Simulation summary

| Crystal | Space group | System | Method | Remark | ΔE (vs. P4mm phase) [meV per atom] |
|---|---|---|---|---|---|
| cubic barium titanium oxide | - | - | GGA-PBEsol | doubtful: it includes the strain energy of another functional's geometry | 3.05 |
| SrTiO3 (strontium titanium oxide) | R3m, no. 160 | - | revPBE | doubtful: it includes the strain energy of another functional's geometry | -0.76 |
| cubic perovskite lead titanium oxide | - | relaxed from Pm-3m | MACE-MPA-0+D3(BJ) (machine-learned potential) | - | 17.92 |